Simulation summary

When a Re-for-In substitution in corundum-type diindium trisulfide (1 in 12) is calculated with HSE06 (remark: doubtful), the calculated widest gap near the Fermi level is 0.614 eV. Experiment gives undoped In2S3 (β, I41/amd) a band gap of 2.0 eV (direct).

We ran PBE0 on a neutral P vacancy (next to 1 Al and 3 In) in InGaAl2P4 (space group R3m) (32-atom cell) (remark: doubtful) and found that its calculated widest gap near the Fermi level is 0.832 eV, its net spin moment of the cell is 0.496 μB and its largest spin moment on one atom is 0.065 μB.